DFT results

We ran r²SCAN+rVV10 on C12H12CuN12 in C2/c and found that its magnetization M is 0.00 μ_B/atom.
We ran DFT-r2SCAN on Ba2Ru2Si2C in C2/m and found that its reflectance at 450 nm is 39 %, its reflectance at 550 nm is 38 %, its reflectance at 633 nm is 37 % and its reflectance at 650 nm is 37 %.
When Zr2CrAl3 in P63/mmc is calculated with DFT-r2SCAN, the calculated band gap E_g is 0.00 eV.
When Co3Ni in Pmm2 is calculated with DFT-r2SCAN, the volume-normalized absorption cross section of a small nanosphere in water (400–700 nm) is 10 μm²/μm³ and the volume-normalized absorption cross section of a small nanosphere in water (700–1350 nm) is 3.7 μm²/μm³.